At the DD-PBE0 on HSE06 geometries level, the Ca$_{Al}$-Mg$_{Al}$ complex in α-Al$_2$O$_3$ (charge -1, spin 1/2, about C1 symmetry, nucleus: Al with 6 O at 1.82 to 1.98 Å, 1.92 Å from the atom with the most spin) (remark: the isotropic part lacks core polarization) shows an isotropic ²⁷Al hyperfine coupling a of -18.3 MHz and an axial ²⁷Al hyperfine coupling b (A∥ = a + 2b) of 0.56 MHz.
According to r2SCAN on HSE06 geometries, Hf on Al's site next to Si on Al's site in wurtzite AlN in P63mc (charge +1, spin 1/2, about C1 symmetry, nucleus: Al with 4 N at 1.87 to 1.90 Å, 3.03 Å from the atom with the most spin) (remark: sensitive to the k-mesh; the isotropic part lacks core polarization) has an isotropic ²⁷Al hyperfine coupling a of 40.3 MHz and an axial ²⁷Al hyperfine coupling b (A∥ = a + 2b) of -0.38 MHz.